Computed values

Zn₃SSeTe in Imm2, (100) surface, thickness t = 6.1 Å | PET-OMAD-S (machine-learned potential) | surface energy: 0.39 J/m²